{"formula": "clean Cu(111) surface", "case": "reaction Ru(tmm)(CO)3 → Ru(tmm)(CO)2* + CO* (Ru(tmm)(CO)3 = tricarbonyl(trimethylenemethane)ruthenium) at a full inhibitor layer of 1-hexene (bound by BuCHCH2 → C6H11* + ½ H2; 2.7 per nm²), less one molecule per cell,, slab cell with a surface area of 1.48 nm²", "xc": "r2SCAN+rVV10", "remark": "an unconfirmed saddle; the inhibitors move aside, over an unknown barrier", "q_Bader of the reacting Cu atom at the transition state [e]": 0.12, "q_Bader of the reacting Ru atom at the transition state [e]": 0.74, "q_Bader of the reacting C atom at the transition state [e]": 0.70}